Calculated properties

Task: estimate the harmonic transition-state theory on r2SCAN+rVV10//rev-vdW-DF2 result for N2O(a) → N2(a) + O(a) on the Mo(110) facet (remark: the same calculation in rev-vdW-DF2 missed its lab check on barriers; it probably has a faster way to split; no saddle, as the path falls straight to the products; a reactant or product has no intact minimum).
Answer: log10 of the reverse rate constant in s⁻¹ at 300 °C, per site at unit coverages -17.2